[r2SCAN+rVV10] C13H9N5O2 in No. 2: volume = 10 Å³ per atom